Simulation summary

Within MS-PBEl, palladium-site silver (Ag_Pd) (5-fold site) in La₂Pd₃InSi₄ (space group P4̄m2) (1 in 12) is found to have a D(E) averaged from about 0.4 eV below to about 0.4 eV above E_F of 0.319 states/eV per atom.